HgCd3S4 [P-43m] by HSE => formation energy -0.6 eV per atom
SbS2 [P21] by HSE => calculated least direct gap 1.81 eV
Pb2GeTeSe2 [P3m1, #156] by Meep, on r2SCAN+rVV10 with the gap of HSE06 => wire-grid extinction ratio at 193 nm 9.2 dB, wire-grid transmittance at 193 nm 22 %
GdNi3 [R-3m, #166] by phonons alone in PBEsol, with the spins held in order, at 300 K => phonon-limited mean free path of electrons at 300 K 3.7 nm, phonon-limited resistivity at 300 K 61.59 μΩ cm
zinc silicon arsenide [P-4m2, #115] by phonons at Γ and the response to a field (r2SCAN+rVV10) => static permittivity, as AMSET was given it 13.1, polar phonon's effective energy 37 meV
BaZn2O3 [Immm, #71] by vdW-DF3-opt2 => calculated band gap 1.6 eV
Ga2Sb2C4N2H16Se7 [C2/c, #15] by HSE => calculated least direct gap 2.96 eV
Y3HgTe2 [Immm] by anisotropic Eliashberg theory in r2SCAN => superconducting temperature by anisotropic Eliashberg theory in r2SCAN 0.0 K
Heusler ScPd2In [Fm-3m, #225], wavelength: 800, thickness: 10 by GGA-PBEsol => least plasma energy over polarisations 5.76 eV, ratio of the second-greatest to the greatest of the three principal plasma energies 1, reflectance at 800 nm 77 %, plasmonic quality −ε1/ε2 at 800 nm 1.57, lightness L* 66, redness a* 0.00
PbBi2Se4 [R-3m, #166] by r2SCAN+rVV10, without spin-orbit coupling, over all directions => electron effective mass 0.20 electron masses
CoPdAs4 [P2/m, #10] by r²SCAN => formation energy -0.3 eV per atom
FeAs4 [P21/c, #14] by HSE => calculated least direct gap 1.62 eV
Sc3GaO6 [R-3, #148] by Boltzmann equation in the hybrid HSE06 => share of the lattice thermal conductivity that is tunnelling between modes at 300 K by the Boltzmann equation in HSE06 6.55 %, ratio of the best direction's lattice thermal conductivity to the worst's at 300 K by the Boltzmann equation in HSE06 1.08, lattice thermal conductivity in HSE06 at 300 K in the worst direction 11.68 W/(m K), mean width of the phonons, as a share of their frequency, at 300 K by the Boltzmann equation in HSE06 1.59 %, mean lattice thermal conductivity at 300 K by the Boltzmann equation in HSE06 12.33 W/(m K)
calcium tellurate [Pbcn, #60] by HSE => formation energy -1.8 eV per atom
Al6Ge5 [R-3c, #167] by HSE => lattice thermal conductivity in its best direction at 300 K by the Boltzmann equation in HSE06 7.03 W/(m K)
HfZr2Ge2 [P4/mbm, #127] by r2SCAN, for the best-conducting or the mean polarisation (remark: above a zero of ε1 at 1.13 eV that is too damped to count) => energy of the lowest plasmon for the best-conducting or the mean polarisation 18.05 eV
Cs4MgF6 [R-3c, #167] by HSE => calculated least direct gap 7.22 eV, calculated band gap with spin-orbit coupling 7.20 eV
AgSb3(10-14) slab [R-3m, #166] by r2SCAN+rVV10 => surface energy 0.5 J/m²
yttrium molybdate [Pba2, #32] by Meep, on r2SCAN with the gap of HSE06 => wire-grid extinction ratio at 193 nm 37.5 dB, wire-grid transmittance at 193 nm 24 %
antiperovskite Ca3BiN [Pm-3m] by r²SCAN => lattice thermal conductivity along a at 300 K by the Boltzmann equation in r2SCAN 5.11 W/(m K), lattice thermal conductivity along b at 300 K by the Boltzmann equation in r2SCAN 5.11 W/(m K), lattice thermal conductivity along c at 300 K by the Boltzmann equation in r2SCAN 5.11 W/(m K), free path beyond which half of the heat is carried at 300 K by the Boltzmann equation in r2SCAN 9.1 nm, mean lattice thermal conductivity with one isotope of each element at 300 K by the Boltzmann equation in r2SCAN 5.17 W/(m K), share of the heat-carrying phonons' scattering that is by four-phonon collisions at 300 K by the Boltzmann equation in r2SCAN 8.0 %
half-Heusler ZrNiSn [F-43m] by r²SCAN => bulk modulus 132 GPa
La3In5O12 [Ia-3d, #230] by HSE => formation energy -2.3 eV per atom
HgCdTe2 [P-4m2] by r2SCAN+rVV10 => formation energy -0.3 eV per atom
MnFe14Al [Cmmm], (110) surface by r²SCAN => surface energy 2.5 J/m²